First-principles data

## TaRuSi (tantalum ruthenium silicide) (P2₁/m)
MACE-MPA-0 (machine-learned potential) results
volume: 14.8 Å³/atom

## Pd-Ag compound PdAg₅ (Cmmm), (010) surface, slab thickness = 12.0 Å
HSE12 results
calculated band-gap energy: 0.00 eV

## Ti-In compound Ti₂In₃ (P4/m)
HSE06 results
N(E) within ~0.2 eV of E_F: 0.445 states/eV per atom

## SrReF₆ (strontium rhenium fluoride) (Fm-3m), (110) surface, slab thickness = 9.2 Å
HSE06 results
calculated band-gap energy: 1.91 eV